amorphous In-Zn oxide (In:Zn = 1:1), O atom (bonded to 4 Zn; 3.51 Å from the defect) at an O vacancy with one H 2.0 Å away (charge -1; as H on metal; the missing O was bonded to 1 In and 3 Zn; the metals nearest to the vacant site are In at 1.6 Å, Zn at 1.9 Å, Zn at 2.1 Å, Zn at 2.6 Å and Zn at 3.3 Å)
functional: DFT (r2SCAN)
remark: such values missed their lab check; a learned potential made the glass; it may ionize in a larger cell; metals trap two of the electrons, and in HSE06 such forms are almost never as stable as charge +1
quadrupole coupling C_Q of ¹⁷O: 2.47 MHz
field-gradient asymmetry η: 0.73

α-cristobalite SiO2(101) with 4.9 Cl per nm², etch step (*O)3SiCl + HF(g) + NH3(g) → (*O)2SiClF + *OH + NH3(g) (HF breaking the Si-O back bond, with NH3 as the proton's relay), 1.63 nm² cell
functional: RPBE//r²SCAN+rVV10
remark: r2SCAN+rVV10 missed its lab check on barriers
activation barrier (from the adsorbed state): 1.03 eV
transition-state energy (relative to the separated reactants): 0.77 eV
reverse barrier (from the adsorbed products): 0.30 eV

lithium-doped HfO₂ in the polar Pca2_1 phase, Li on 6.25% of cation sites with compensating V_O on 4.69% of O sites, relaxed lattice parameters and positions (zero stress), one Hf₃₀Li₂O₆₁ SQS, no configurational averaging
functional: r²SCAN+rVV10
remark: not checked against measurements
mean optical permittivity: 4.55

the aqueous cleavage of the Si-Si bond of Si(SiH3)F2-SiH3 (a cluster model of silicon) by water, 6 further explicit waters, in pure water, associative path
functional: r²SCAN-D4/SMD//B3LYP-D4
remark: this method missed its lab check
Gibbs energy of the reactant complex relative to the separated reactants (25 °C): 21.7 kJ/mol
Gibbs energy of the first transition state relative to the separated reactants (Si-O forms and H transfer, 25 °C): 30.2 kJ/mol
Gibbs energy of the first intermediate relative to the separated reactants (adduct, 25 °C): 9.0 kJ/mol
Gibbs energy of the second transition state relative to the separated reactants (Si-Si breaks, 25 °C): 59.8 kJ/mol
Gibbs energy of the second intermediate relative to the separated reactants (with the bond broken and a new group on the center, 25 °C): 49.9 kJ/mol
Gibbs energy of the product complex relative to the separated reactants (25 °C): -96.4 kJ/mol

GeH₄/β-Si₃N₄(0001) adsorption system, bare surface, adsorbed as the whole molecule, 0.67 per square nanometre
functional: rev-vdW-DF2//r²SCAN+rVV10
remark: not checked against measurements; the surface is metastable, as it has a lower form; at best metastable, as a reacted form is lower in r2SCAN+rVV10
adsorption energy (negative if bound): -0.92 eV

amorphous InGaZnO4 of low density (5.24 g/cm³), O atom (neighbours Ga at 1.92 Å (which has 3 O), Zn at 1.93 Å (3 O), Zn at 1.94 Å (4 O), Zn at 2.08 Å (4 O); 2.83 Å from the defect) at an O vacancy (charge 0; the missing O was bonded to 2 Ga and 1 Zn; nearest metals Ga at 1.5 Å, Ga at 1.6 Å, Zn at 1.9 Å, Zn at 3.1 Å and Ga at 3.7 Å), 1 eV broadening, energy scale calibrated to ZnO's measured peak
functional: LAK with a full core hole on r²SCAN geometries
remark: such values missed their lab check; a learned potential made the glass
onset of the O K-edge absorption (where the cross-section reaches 0.25 Mb): 532.05 eV
centroid of the O K-edge absorption (over 528 to 548 eV): 538.84 eV
peak energy of the O K-edge absorption (1st of 4 peaks): 534.6 eV
peak energy of the O K-edge absorption (2nd of 4 peaks): 536.8 eV
peak energy of the O K-edge absorption (3rd of 4 peaks): 540.0 eV
peak energy of the O K-edge absorption (4th of 4 peaks): 545.3 eV

gaseous HfCp2H, name: bis(cyclopentadienyl)hydridohafnium
functional: binary-encounter-Bethe (BEB) theory on G0W0 levels//ωB97X-D3(BJ)
remark: not checked against measurements
peak total electron-impact ionization cross section: 30.4 Å²
electron energy at the peak of the ionization cross section: 68 eV

the gas-phase reaction Ru(C2H5)Cp(CO)2 + Si(NH2)(OSiH3)3 → Ru(NH2)Cp(CO)2 + Si(OSiH3)3(CH2CH3), second reactant: a molecular model of an amino group on oxide; surface modeled: silicon oxynitride
functional: transition-state theory with Eckart tunneling on PBE0-D3(BJ)//ωB97X-D3(BJ)
remark: not checked against measurements; part of the path wasn't followed, so the barrier may be higher
log10 of the rate constant in cm³ molecule⁻¹ s⁻¹ (100 °C, high-pressure limit): -53.2
log10 of the rate constant in cm³ molecule⁻¹ s⁻¹ (200 °C, high-pressure limit): -45.8
log10 of the rate constant in cm³ molecule⁻¹ s⁻¹ (300 °C, high-pressure limit): -41.0
log10 of the rate constant in cm³ molecule⁻¹ s⁻¹ (400 °C, high-pressure limit): -37.5